Simulation summary

formula	space group	case	functional	result
Sc2FePt	-	(110) surface slab, about 11 Å thick	DFT (PBEsol)	calculated band gap 0.00 eV
TaPt	P4/nmm	-	hybrid DFT (HSE06)	density of states within about 0.4 eV of the Fermi level 0.350 states/eV per atom